First-principles data

orthorhombic Sc₂CuGa₂ (Amm2, no. 38)
functional: r²SCAN
density: 5.600 g/cm³
average nearest-neighbor distance ⟨d_NN⟩: 2.626 angstrom
cell parameter a: 3.179 angstrom
lattice parameter b: 4.157 angstrom
lattice constant c: 13.14 angstrom
mean Cu-site bond distance (CN = 9): 2.727 angstrom

tetragonal Cs₂HAuCl₆ (I4/mmm, no. 139)
functional: HSE12
theoretical E_gap: 3.26 eV

Rh4Pt (R-3m), on the lattice of Rh4Ni
functional: GGA-PBEsol
D(E) averaged from about 0.2 eV below to about 0.2 eV above E_F: 1.226 states/eV per atom

tetragonal ZrNbMn₂Ge₂ (P4mm, no. 99)
functional: LDA
theoretical E_gap: 0.00 eV